| Compound | Space group | Case | Method | Remark | Result |
|---|---|---|---|---|---|
| amorphous gallium-zinc oxide (5:1 Ga:Zn) | - | Ga atom (with a share of the trapped electrons; neighbours O at 1.87, 1.89 and 1.95 Å; nearest metal Ga at 2.43 Å; 1.6 Å from the defect) at an O vacancy holding one H (charge -1; as H on metal; the missing O was bonded to 3 Ga and 1 Zn; nearest metals Ga at 1.6 Å, Ga at 1.7 Å, Ga at 2.3 Å, Zn at 2.6 Å and Ga at 3.4 Å) | LAK on r²SCAN geometries | such values missed their lab check; a learned potential made the glass; metals trap two of the electrons | ⁷¹Ga QCC (C_Q) 28.0 MHz; electric field gradient asymmetry parameter 0.51 |
| Si | #227 | calcium interstitial at the 90° Shockley partial, Burgers vector 1/6⟨112⟩, line along ⟨110⟩, glide plane (111), core structure: glide set, with the single-period reconstruction, one defect per 15.4 Å of line | DFT (r2SCAN) | not checked against measurements | charge transition level ε(+2/+1) at the dislocation core, relative to the bulk VBM 0.47 eV; Fermi level above the bulk VBM at which the defect in the bulk changes between charge states +2 and +1 0.57 eV |
| ordered Hf0.5Zr0.5O2 | #7 | W(Hf)-F(O) associate, polar orthorhombic phase, Hf and Zr in alternate (001) planes, charge -1, spin 1, on the O site with 2 Hf and 1 Zr at a mean 2.11 Å, about C1 symmetry, nucleus: O with 2 Zr at 1.99 to 2.10 Å and 1 W at 2.06 Å, 2.06 Å from the atom with the most spin | hybrid DFT (HSE06) | - | smallest-magnitude principal value of the ¹⁷O hyperfine tensor -1.24 MHz; ¹⁷O HFC principal value A_ii (second largest in magnitude) 5.03 MHz; principal component of A(¹⁷O) with the largest absolute value -7.61 MHz; core-polarization contribution to the ¹⁷O isotropic hyperfine coupling constant 2.86 MHz |
| amorphous In-Ga oxide (In:Ga = 1:2) | - | Ga atom (bonded to 4 O; 3.80 Å from the defect) at an O vacancy holding two H (charge +2; as one H on metal and a hydroxyl; the missing O was bonded to 1 In and 2 Ga; nearest metals Ga at 1.9 Å, In at 2.2 Å, Ga at 2.5 Å, Ga at 2.8 Å and Ga at 3.6 Å) | DFT (r2SCAN) | not checked against measurements; a learned potential made the glass; without the cell's charged background, about 0.2 eV higher per unit of positive charge; with the core hole its sign may differ | initial-state chemical shift of the Ga 1s binding energy from its mean in the defect-free film 0.04 eV; initial-state Ga 1s core-level shift (CLS) from the same atom's binding energy in the pristine structure 0.10 eV |
| non-crystalline In–Ga–Zn oxide with [In]:[Ga]:[Zn] = 3:1:2 | - | In atom (neighbours O at 2.06, 2.13, 2.19, 2.22 and 2.22 Å; nearest metal Ga at 3.04 Å; 1.96 Å from the defect) at an O vacancy (charge +2; the missing O was bonded to 2 In, 1 Ga and 1 Zn; nearest metals In at 2.0 Å, Ga at 2.1 Å, In at 2.6 Å, Zn at 2.8 Å and Zn at 3.2 Å) | HSE06 on r²SCAN geometries | such values missed their lab check, which had only other elements; a learned potential made the glass; includes a lasting rearrangement of the glass | ¹¹⁵In quadrupolar coupling constant C_Q -87 MHz; electric field gradient asymmetry parameter 0.67 |
| clean m-ZrO2(-111) | - | reacted Ta(NtBu)(NEt2)3 (split into C12H29N3Ta (on O and Zr) and C4H10N (on Zr)), adsorbed at an areal density of 0.56/nm² | r²SCAN on r²SCAN+rVV10 geometries | other products may be lower | ΔE_vac relative to the adsorbate-free surface -1.10 eV |
| non-crystalline In–Ga–Zn oxide with [In]:[Ga]:[Zn] = 4:1:1 | - | O atom (bonded to 3 In and 1 Zn; 3.65 Å from the defect) at an O vacancy with one H 4.1 Å away (charge -1; as H on metal; the missing O was bonded to 3 In and 1 Ga; the metals nearest to the vacant site are In at 1.6 Å, In at 1.7 Å, In at 2.5 Å, In at 3.3 Å and In at 3.4 Å) | DFT (r2SCAN) | not checked against measurements; a learned potential made the glass; it may ionize in a larger cell; metals trap two of the electrons, and in HSE06 such forms are almost never as stable as charge +1; without the cell's charged background, about 0.2 eV higher per unit of positive charge; with the core hole its sign may differ | initial-state chemical shift of the O 1s binding energy from its mean in the defect-free film -0.03 eV; initial-state O 1s core-level shift (CLS) from the same atom's binding energy in the pristine structure -0.07 eV |
| reactant complex of the gas-phase ligand exchange Ni(acac)2 + Al(CH3)3 → Ni(acac)(CH3) + Al(acac)(CH3)2 | - | triplet; acac: acetylacetonate | ωB97M-V//ωB97X-D3(BJ) | not checked against measurements; a ground state's spin is unsure | relative enthalpy at 298 K (vs. separated reactants) -111.6 kJ mol⁻¹ |
| amorphous indium-gallium oxide (2:1 In:Ga) | - | In atom (with a share of the trapped electrons; neighbours O at 2.15, 2.16, 2.21, 2.29 and 2.50 Å; nearest metal In at 3.01 Å; 2.0 Å from the defect) at an O vacancy (charge 0; the missing O was bonded to 3 In and 1 Ga; nearest metals In at 2.0 Å, In at 2.1 Å, In at 2.1 Å, Ga at 2.3 Å and Ga at 4.0 Å) | LAK ΔSCF on r²SCAN geometries | not checked against measurements; a learned potential made the glass; it may ionize in a larger cell | In 3d core-level binding energy shift relative to the In average in the defect-free film -0.76 eV |
| entrance-channel complex of the gas-phase GaH2(CH3) + AlH3 → GaH3 + AlH2(CH3) exchange reaction | - | spin singlet | r²SCAN-D4//ωB97X-D3(BJ) | not checked against measurements | relative enthalpy at 298 K (vs. separated reactants) -139.9 kJ mol⁻¹ |
| gas-phase dissociative ionization e⁻ + MgCp(tBu) → Mg(tBu) + Cp⁺ + 2 e⁻ | - | - | r²SCAN-D4//ωB97X-D3(BJ) | not checked against measurements | 0 K thermochemical threshold energy 11.59 eV |
| amorphous indium-zinc oxide (2:1 In:Zn) | - | O atom (bonded to 4 In; 3.12 Å from the defect) at an O vacancy (charge 0; the missing O was bonded to 3 In and 1 Zn; nearest metals In at 1.2 Å, In at 2.2 Å, In at 2.4 Å, Zn at 2.6 Å and In at 3.6 Å) | LAK on r²SCAN geometries | such values missed their lab check; a learned potential made the glass; it may ionize in a larger cell | oxygen-17 quadrupolar coupling C_Q 2.43 MHz |
| surface-hydroxylated α-Al2O3(0001) with bridge-bonded OH at an areal density of 15.3 nm⁻² | - | band of the Al-O stretch of OH bonded to two Al (one mode per cell) at the reacting site after the step O-H* + SiMe2(NMe2)2 → O-SiMe2(NMe2)* + HNMe2, cell area 1.4 nm² | DFT (PBEsol) | such values missed their lab check in r2SCAN+rVV10; the product may have lower forms; less sure, as it couples to atoms that were held | ω_harm 640 1/cm |
| (0001) face of bare cobalt | - | ordered monolayer of the carboxylic acid C12H22O2 (R-COOH → RCOO* + ½ H2, R = undec-10-enyl), 3.81 molecules/nm², 1 per cell | optB88-vdW on rev-vdW-DF2 geometries | not checked against measurements | energy change per molecule on reaction of the gas with the uncoated surface (negative if energy is released) -2.31 eV |
| baddeleyite-type HfO2 | - | Mg(Hf)-In(Hf) associate, lowest-energy configuration for each charge state | DD-r²SCAN | not checked against measurements | lowest principal value of the defect elastic dipole, q = -1, Fermi energy at the valence-band maximum (expansion positive) -3.8 eV; intermediate principal value of the force dipole tensor (elastic dipole, positive for dilation of the crystal) in the -1 charge state, E_F at the valence band top 3.0 eV; elastic dipole tensor, max. principal value (q = -1, E_F at VBM, > 0 for expansion) 11.0 eV |
| In atom dissolved interstitially in amorphous Ta36Si14N50 | - | geometry-optimized from the largest cavities, site average | DFT (r2SCAN) | this method missed its lab check; a learned potential made the glass; other atoms move most in some hops; the glass settled further at some sites; an estimate, as the glass settled further at some sites; single hops understate the barrier to diffusion | saddle-point solution energy of the lowest-barrier hop vs. bulk In 3.59 eV |
| HNMe2 adsorbed on fluorinated rutile GeO2(110), with 5.6 terminal F and 5.6 bridging F per nm² | - | molecular adsorption, coverage 0.93 nm⁻² | r²SCAN+rVV10 | not checked against measurements; the gap nearly closes, so it's sensitive to the cell and method; depends on the slab's thickness | adsorption energy, defined as E(adsorbate/surface) − E(surface) − E(free adsorbate) -0.67 eV |
| H-covered AlN(000-1) | - | reaction InCH3(g) + H* → InH(CH3)* (insertion in a surface bond) at a surface N atom, H on three top atoms in four, 1.00 nm² cell | rev-vdW-DF2//r²SCAN+rVV10 | not checked against measurements | energy change on reactant adsorption (adsorbed minus separated) -1.08 eV; final-state energy referenced to the separated reactants -0.74 eV |
| α-cristobalite SiO2(101) with a single-silanol density of 4.9 nm⁻² | - | reaction O-SnMe3* + NH3 → O-SnMe2(NH2)* + CH4 (co-reactant's ligand exchange; following O-H* + SnMe4 → O-SnMe3* + CH4; the grafted Sn is bonded to one O of the surface), 1.63 nm² supercell | r²SCAN+rVV10 | - | post-step minus pre-step surface dipole moment per cell (outward positive, any released gas excluded) 0.36 e Å |
| second saddle point on the path by which HF and H3O⁺ together cleave the Ga–N bond of the GaN model compound GaF2(H2O)-NHGa(OH)2(H2O) in water | - | 3 further explicit waters, etchant at 1 mol/L, its parts already together, a path on which the metal first binds the new group; at this point: Ga-N breaks and H transfer | ωB97M-V/SMD//B3LYP-D4 | - | Wiberg bond index (WBI) for the Ga-N bond to the departing group 0.12; charge of the central Ga in Knizia's intrinsic atomic orbital scheme 1.43 e; intrinsic atomic orbital (IAO) charge of the departing nitrogen -0.98 e |
| MgZn3Se4 | P-43m | Ge on Zn's site, an ordered alloy, in the growth that favours it most, with chemical potentials relative to the elements of 0 eV for Ge and -1.18 eV for Zn | r²SCAN with HSE06 band edges | not checked against measurements | formation energy at the VBM for charge state +2 -1.25 eV; formation energy at the VBM for charge state +1 -0.20 eV; formation energy at the VBM for charge state 0 1.15 eV; formation energy at the VBM for charge state -1 4.28 eV; formation energy at the VBM for charge state -2 7.18 eV; formation energy (E_F = E_g/2) 1.12 eV |
| SiO2 on (110)-oriented Si | - | Si atom (bonded to 2 O at 1.61 to 1.62 Å and 2 Si at 2.31 to 2.35 Å; bonded to the added O; 0.9 Å into the Si from the interface) at interstitial O (charge 0; 0.3 Å into the Si from the interface) in a stack | r²SCAN ΔSCF on HSE06 geometries | atoms' shifts narrowly missed their lab check; one small model of the interface; the frozen core made Si's shifts 12% too large in test molecules | Si 2p core-level shift relative to the mean binding energy inside defect-free Si 1.49 eV |
| zircon-type HfSiO4 | - | Y(Hf)-B(Si) associate, charge 0, Cs symmetry, atom: the defect's B, with 4 O as neighbours | DFT (r2SCAN) | - | largest principal self-force constant with all other atoms frozen 42.4 eV/Å²; intermediate principal value of the onsite force-constant tensor Φ_ii (all other atoms clamped) 39.1 eV/Å²; smallest eigenvalue of the on-site force-constant matrix with all other atoms held fixed 11.4 eV/Å² |
| HfB2 | #191 | Mo solute, chemical potentials bounded by the elemental phases or spontaneous vacancy formation, competing compounds not considered | PBEsol on r²SCAN geometries | the same calculation in r2SCAN missed its lab check; may not be converged with the cell's size; this route is in doubt | activation energy for Hf-vacancy-mediated diffusion at equilibrium under Hf-rich conditions, referenced to the most stable site 11.44 eV; activation energy for Hf-vacancy-mediated diffusion at equilibrium under B-rich conditions, referenced to the most stable site 8.20 eV |
| gas-phase reaction between Ga(C2H5)3 and NH2 yielding Ga(C2H4)(C2H5)2 and NH3 by abstraction | - | - | transition-state theory with Eckart tunneling on PBE0-D3(BJ)//ωB97X-D3(BJ) | overstated, as the saddle lies below the reactants | log10 k_HPL at 100 °C (k in cm³/molecule/s) -9.2; log10 k_HPL at 200 °C (k in cm³/molecule/s) -9.2; log10 k_HPL at 300 °C (k in cm³/molecule/s) -9.2; log10 k_HPL at 400 °C (k in cm³/molecule/s) -9.3 |
| amorphous La2Si2O7 network | - | reaction Si-O + HF → Si-F + H-O of one molecule with one Si-O bond, at one 1.64 Å bond picked for a low product, with the attacked Si bonded to 4 O, and the leaving O to 1 Si and 2 La at angles of 96° and 108° to the bond, in the product | r²SCAN+rVV10 | a learned potential made the glass; other bonds change too | net Bader charge of the silicon atom under attack 3.20 e; QTAIM charge of the leaving O atom -1.36 e; net atomic charge of the molecule's F from Bader analysis -0.88 e; net atomic charge of the transferred H from Bader analysis 0.63 e |
| aqueous cleavage of the Si-H bond of Si-H at a corner of a ten-atom cage cut from silicon and capped with H, as on a (111) face (a cluster model of silicon) by F⁻ with NH4⁺ | - | extra explicit H2O: 3, etchant: 1 mol/L, preassociated, mechanism: associative, path: alternative to lowest found | LC-ωPBE-D3(BJ)/SMD//B3LYP-D4 | this method missed its lab check; rough, as a constrained structure stands in for a saddle | maximum Gibbs energy rise from the reactants or any minimum to a later transition state at 25 °C 140.8 kJ mol⁻¹ |
| Ir | #225 | (111) cleavage through a layer of substitutional Rh on Ir sites, Rh coverage 3.91 atoms nm⁻² or 1 per 4 primitive 1×1 cells, no net cell charge, cleavage through a 2.22 Å interlayer gap | PBEsol on rescaled r²SCAN geometries | not checked against measurements | change in rigid work of separation per Rh atom relative to the pure crystal 0.02 eV; ideal cleavage strength (rigid separation, estimated at the opening where the r2SCAN stress peaks) 44.2 GPa; relative change in cohesive strength vs. the pure crystal (estimated at the r2SCAN peak-stress separation) -1.2 % |
| wurtzite Zn0.67Mg0.33O(0001) film sandwiched between N-terminated VN(111) electrodes under short-circuit conditions | - | 8 cation layers thick, ordered alloy with minority cations in zigzag chains, rock-salt VN strained to match the film, abrupt interfaces, single domain | RPBE on r²SCAN+rVV10 geometries | not checked against measurements; an electrode reconstructed; a band edge may be pinned at the Fermi level | out-of-plane E-field in the film (negative if depolarizing) 2.2 MV/cm |
| reaction WOCl4(g) + 3 SiH3N(CH3)2(g) → WSi2(s) + SiCl4(g) + 2 CH3NCH2(g) + HCN(g) + CO(g) + 8 H2(g) | - | - | optB88-vdW//rev-vdW-DF2 | this method missed its lab check, putting depositions too far uphill | electronic energy of reaction 4.62 eV; Δ_rG at 200 °C, p_i = 1 bar for every gas -1.76 eV; Δ_rG at 300 °C, p_i = 1 bar for every gas -2.85 eV; Δ_rG at 400 °C, p_i = 1 bar for every gas -3.95 eV |
| clean (110) surface of tantalum | - | C atom (in C5H12AlO; bonded to H, O and 2 C) of reacted AlMe2(OiPr) (split into C5H12AlO (on Ta) and H (on Ta)), adsorbed at an areal density of 0.81/nm² | r²SCAN ΔSCF on r²SCAN+rVV10 geometries | not checked against measurements; other products may be lower | core-level C 1s binding-energy shift (relative to C bonded to H, O and 2 C in gaseous AlMe2(OiPr), after adding the adsorbate-free surface's work function) -0.29 eV; initial-state part of the C 1s shift (relative to C bonded to H, O and 2 C in gaseous AlMe2(OiPr), after adding the adsorbate-free surface's work function) 2.07 eV; final-state (screening) part of the C 1s shift (relative to C bonded to H, O and 2 C in gaseous AlMe2(OiPr), after adding the adsorbate-free surface's work function) -2.36 eV |
| C | #227 | substitutional Ti on the C site at the 90° Shockley partial dislocation, Burgers vector 1/6⟨112⟩, line along ⟨110⟩, glide plane (111), core structure: glide set, with the double-period reconstruction, one defect per 10.1 Å of line | DFT (r2SCAN) | - | d_min(Ti–X) in bulk, X = any neighboring atom, charge state 0 1.80 angstrom; Löwdin partial charge of Ti in the bulk for the 0 charge state 0.89 e; bulk defect relaxation volume (q = 0) 11.4 Å³ |